Crystal; Space group; Case; Functional; Remark; Result
Rb5AgC2O6F2; Pm, #6; -; DFT (r2SCAN); -; effective mass of electrons 0.75 m_0
ordered Rb0.25K0.5Na0.25Cl; P2/m, #10; -; DFT (r2SCAN); -; effective mass of electrons 0.44 m_0
Fe2Co2PtNi; P4/mmm, #123; -; HSEsol; without LO-TO splitting; top zone-centre optical mode 300 cm⁻¹
Ti3RhZn2; P4mm; -; DFT (LDA); -; theoretical band gap 0.00 eV
Ti2Pt2GePb; R3m; -; DFT (LDA); doubtful; "one-third of the trace of the high-frequency dielectric tensor 21.72; directionally averaged long-wavelength refractive index 4.661"
WCo; Pmma, #51; -0.75% biaxial strain in the (001) plane; hybrid DFT (HSE06); -; "density of states within about 0.2 eV of the Fermi energy 0.622 states/eV per atom; average band velocity magnitude at EF 5.127 10⁵ m/s; ΔE vs. the undeformed cell 2.729 meV/atom; avg. in-plane stress (+ = tension) -4.898 GPa"
Rb2LiIrCl6; I4/m, #87; -; PET-MAD-S 1.6 (machine-learned potential); doubtful; bulk modulus B0 28 GPa
ScFeGa5; P4/mmm, #123; -; DFT (r2SCAN); -; "density 6.716 g/cm³; average distance from each atom to its closest neighbor 2.550 angstrom; a-axis lattice constant 4.109 angstrom; unit-cell parameter c 6.580 angstrom; average nearest-neighbor distance at the 8-coordinate Fe site 2.420 angstrom"